Calculated properties

PET-MAD (a learned potential) gives chemisorbed O on 1 ML Ni/Pd(111) strained by -4% a O adsorption energy at 1/4 ML of -4.33 eV, a O adsorption energy from 1/4 to 1/2 ML of -3.61 eV, a O adsorption energy from 1/2 to 1 ML of -2.06 eV and a upright O vibration at 1/4 ML of 460 cm⁻¹.
r²SCAN (VASP, relaxed) predicts that boron substituted for germanium on the film side of the interface between amorphous Ti$_{0.33}$(Si,Ge)0.67 and the Si$_{0.5}$Ge$_{0.5}$ substrate (sample 2, site 1, surrounded by 1 Ti and 4 Ge) has a segregation energy from the bulk of 0.219 eV, a shift of the electron barrier of 0.124 eV and a volume added by the dopant of -9.99 Å³.
r²SCAN (our DFT code, free layers: 2, k points: 12, layers: 5, vacuum ang: 18) gives O/Ag(111) (ε = +1%) a O adsorption energy at 1/4 ML of -0.686 eV, a O adsorption energy from 1/4 to 1/2 ML of 0.41 eV, a O adsorption energy from 1/2 to 1 ML of 1.57 eV, a change in work function at 1/4 ML of 1.11 eV and a upright O vibration at 1/4 ML of 371 cm⁻¹.
HSE06+SOC predicts that Ga for Si in plane 5 (site 3, with 4 Si as neighbours) at a contact of amorphous Ti0.50Si0.50 on Si, sample 8 has a segregation energy from the bulk of -0.398 eV and a shift of the electron barrier of 1.24 eV.
r²SCAN (our DFT code, free layers: 2, k points: 12, layers: 4) predicts that O/Ti(0001) (ε = +1%) has a O adsorption energy at 1/4 ML of -6.41 eV and a change in work function at 1/4 ML of -0.28 eV.
PET-MAD (a learned potential) predicts that a Σ5(310) grain boundary in molybdenum with oxygen occupying interstice 3 and carbon replacing the host atom at the spacious site has a segregation energy per defect of -1.82 eV and an excess volume of 0.973 Å.
r²SCAN (CP2K, on a learned potential's structure, spin orbit: False) predicts that interfacial As in strained Si(111)/SiO$_{2}$ (ε = -7.0%, q = -3, hop path Si⁰→Si³⁺→O, model A, entry #13: r(Si–Si) = 2.34 Å, θ(Si–O–Si) = 133°) has a formation energy relative to the atom in crystalline Si and a host with the same charge of 1.42 eV and an energy change in the hop of 4.84 eV.
PET-MAD (a learned potential) predicts that Zn diffusion along Si⁴⁺–O–Si⁴⁺ in a-SiO$_{2}$ (model B, crossing 44, ∠Si–O–Si = 151°) at strain ε = +12.0% has an energy change in the hop of 0.604 eV and a migration barrier of 2.85 eV.
PET-MAD (a learned potential) gives the O–Si(IV)–O migration pathway of tellurium at the interface between Si(001) and SiO$_{2}$ for charge state +1 (structure B strained by -1.5%, around site 21, Si–O–Si bridges of 150° and 141°) an energy change in the hop of -1.03 eV and a migration barrier of 0.115 eV.
a tunnelling model on HSE06+SOC gives Si$_{0.5}$Ge$_{0.5}$ contacted by amorphous Ti$_{0.50}$(Si,Ge)0.50 (wide sample 10) with the Si atom at site 1 of plane 3 (first neighbours: 1 Ge, 3 Si) replaced by P a log10 of the contact resistivity in Ω cm² of -9.03.
kinetic Monte Carlo on BEEF-vdW (Quantum ESPRESSO) gives oxygen on the Ir(111)-supported Pt monolayer following 1000 L O$_{2}$ exposure at 400 K an oxygen coverage of 0.00 ML.
LDA (SIESTA, unrelaxed, basis: double-ζ polarised) predicts that the W Σ5(310) grain boundary with B at interstitial site 1 has a specific resistance of 1.420 fΩ m².
PET-MAD (a learned potential) predicts that the Mo Σ3(112) grain boundary (structure 2) with B at interstitial site 1 has a segregation energy per defect of -1.39 eV, a boundary energy of -1.24 J/m² and an excess volume of 0.500 Å.
r²SCAN (VASP, relaxed) predicts that Si-site Sb at the junction of amorphous Ti$_{0.50}$(Si,Ge)0.50 with Si$_{0.5}$Ge$_{0.5}$ (sample no. 4, layer 4, site no. 1, local environment: 1 Ge, 3 Si) has a segregation energy from the bulk of -0.441 eV, a shift of the electron barrier of -0.448 eV and a volume added by the dopant of 15.2 Å³.
PET-MAD (a learned potential) gives Sb hopping in a-SiO$_{2}$ (path Ge–O–Sn, Ge and Sn co-substituted for Si⁴⁺, model A, across 14, θ(Si–O–Si) = 130°) a formation energy relative to the atom in crystalline Si of 1.48 eV and an energy change in the hop of 0.229 eV.
PET-MAD (a learned potential) predicts that B hopping along O-Si⁴⁺-NH(for O) at a thick rough Si(001)/SiO2 interface, model C (around 25: Si-O-Si 136° and 142°) with charge +1 has an energy change in the hop of -1.13 eV and a migration barrier of 1.72 eV.